First-principles data

According to DFT-HSE06, RbCdIrI₃BrCl₂ (#1) has a mean bond length at the I site for 2-fold coordination of 2.800 angstrom.